According to transition-state theory with Eckart tunneling on PBE0-D3(BJ)//ωB97X-D3(BJ), the gas-phase ligand exchange TaF5 + GeH4 → TaHF4 + GeH3F (remark: not checked against measurements) has a log₁₀ of the rate coefficient in cm³ molecule⁻¹ s⁻¹ at 100 °C in the high-pressure limit of -26.6, a log₁₀ of the rate coefficient in cm³ molecule⁻¹ s⁻¹ at 200 °C in the high-pressure limit of -23.6, a log₁₀ of the rate coefficient in cm³ molecule⁻¹ s⁻¹ at 300 °C in the high-pressure limit of -21.7 and a log₁₀ of the rate coefficient in cm³ molecule⁻¹ s⁻¹ at 400 °C in the high-pressure limit of -20.3.

According to rev-vdW-DF2, the band of the scissor of NH2 bonded to Hf and Si (one mode per cell) at the reacting site after the step N-Hf(NH2)(NEtMe)2* + NH3 → N-Hf(NH2)2(NEtMe)* + HNEtMe (earlier: Hf(NEtMe)4 binds at N-H and loses NEtMe as HNEtMe, then NH3 replaces the grafted group's NEtMe with NH2, releasing HNEtMe) on β-Si3N4(0001) with NH2 and NH coverages of 6.0 and 6.0 nm⁻² (cell area 1.5 nm²) (remark: such values missed their lab check in r2SCAN+rVV10; the product may have lower forms) has a harmonic vibrational wavenumber ν̃ of 1536 cm-1.

According to DD-r2SCAN, the complex formed by an O-site vacancy and Ga-site Li (V_O–Li_Ga) in β-Ga2O3 [No. 12] (O site with 3 Ga neighbours at a mean 1.91 Å and Ga site with 6 O neighbours at a mean 2.00 Å, magnetic moment 1 μ_B at q = -1 and 0 μ_B at q = -2, metastable configuration at q = -2) (remark: one charge is never the lowest (negative U); one vibration describes it poorly; the host also self-traps holes; such barriers missed their lab check, and real ones can be far lower) has a nonradiative hole capture barrier in the Marcus approximation, charge state -2 before capture of 1.01 eV.

According to r2SCAN, Ti-site Cr (Cr_Ti) in rutile (TiO2) (N↑ − N↓ equivalent to 2 μB at q = 0 and 3 μB at q = -1) (remark: depends on the cell's size; the host also self-traps holes; such barriers missed their lab check, and real ones can be far lower) has a classical activation energy for hole capture at charge -1, from the CC diagram of 0.00 eV and a nonradiative hole capture barrier in the Marcus approximation, charge state -1 before capture of 0.00 eV.